Calculated properties

Fe2Ga2S5 [#164] by r2SCAN+SOC (remark: not the ground state) => net magnetization 0.89 μB/atom
VMnIrNi [Pmmm], -1% uniaxial strain along [100] by DFT-PBEsol (remark: doubtful) => net magnetization 0.32 μB/atom
CaMo2O4 [#141] by LDA+U => net magnetization 0.00 μB/atom
L12 Pt3Fe [Pm-3m] by DFT (LDA) => net magnetization 1.02 μB/atom [observed: Pt3Fe (disordered, Fm-3m): saturation moment per atom 1 μB (disordered by plastic deformation, 24.9 at.% Fe)]
AsFe4Sb [#74] by PBEsol+SOC => net magnetization 1.60 μB/atom
tetragonal perovskite O3RuSr [#140], +1% biaxial strain in the (110) plane by WC => net magnetization 0.32 μB/atom [observed: unstrained O3RuSr (orthorhombic perovskite, Pnma): saturation moment per atom 0.28 μB]
MnNa2S4Sn [#82], on the lattice of Na2MnSnSe4 by hybrid DFT (HSE06) (remark: doubtful: it relaxed to a cell whose proportions differ from the given one's by over 8%) => net magnetization 0.00 μB/atom
Pb2CrO4 [I4/mmm], on the lattice of Ba2CrO4 by LDA+U => net magnetization 0.29 μB/atom
ScFeO3 [Amm2], on the lattice of TiFeO3 by DFT (r2SCAN) => net magnetization 1.00 μB/atom
GaGeMn2 [#107] by hybrid DFT (HSE06) => net magnetization 2.00 μB/atom
CoCuEr [#74] by hybrid DFT (HSE06) (remark: doubtful: it relaxed to a cell whose proportions differ from the given one's by over 8%) => net magnetization 1.36 μB/atom
In4Mn [#229] by DFT (r2SCAN) => net magnetization 0.00 μB/atom
MnO6Pd2Pt [#65], +1.5% biaxial strain in the (001) plane by LDA+U => net magnetization 0.45 μB/atom
Mn4Fe2Si5Ge [Imm2] by DFT (r2SCAN) => net magnetization 0.93 μB/atom
Ga2MnO4 [#82] by DFT (LDA) => net magnetization 0.71 μB/atom
B2Co3Y [#191], on the lattice of ScCo3B2 by DFT-PBEsol (remark: doubtful) => net magnetization 0.00 μB/atom
S6TiVZr [#156] by DFT (LDA) => net magnetization 0.11 μB/atom
La2MnO4 [#139], at 16 GPa by r2SCAN+rVV10 => net magnetization 0.00 μB/atom
MoS5TeV2 [#156] by HSE06+D3(BJ) => net magnetization 0.23 μB/atom
cubic double perovskite IrNiO6Sr2 by rev-vdW-DF2+SOC => net magnetization 0.00 μB/atom
VMoF6 [R-3], +0.75% uniaxial strain along [11-20] by HISS => net magnetization 0.62 μB/atom
CoInNiSc [#216], on the lattice of ScIrCoIn by DFT (r2SCAN) => net magnetization 0.30 μB/atom
BiEr2Te [#166] by DFT-PBEsol => net magnetization 1.25 μB/atom
AlCr2Fe [#47] by BLYP (remark: doubtful: the run may have ended in a false, metastable or unconverged electronic or spin state) => net magnetization 0.00 μB/atom
Heusler Co2MnGa [Fm-3m], +2% biaxial strain in the (111) plane by N12 => net magnetization 1.02 μB/atom [observed: unstrained Co2MnGa (Fm-3m): saturation moment per atom 1.02 μB]
defect chalcopyrite Ga2MnS4, +3% biaxial strain in the (001) plane, other dimensions held by DFT-PBEsol => net magnetization 0.71 μB/atom
Co2InTi [#225] by r2SCAN+rVV10 (remark: doubtful) => net magnetization 0.29 μB/atom
Cr2CoAl3 [P4/mmm] by DFT-PBEsol (remark: not the ground state) => net magnetization 0.80 μB/atom
CrN [#187], on the lattice of MoN by MS-B86bl => net magnetization 0.49 μB/atom
CrMo2Pt8W [#139] by TPSS => net magnetization 0.08 μB/atom
BaIr [#166], at 4 GPa by r2SCAN+SOC (remark: doubtful) => net magnetization 0.00 μB/atom
AlMo2Sb3 [#115] by DFT (r2SCAN) => net magnetization 0.27 μB/atom